First-principles data

Within r2SCAN meta-GGA, ZrSiC₂ [P6₃mc] (-2.25% uniaxial strain along [0001]) is found to have an avg. transverse strain εT of 0.607 %.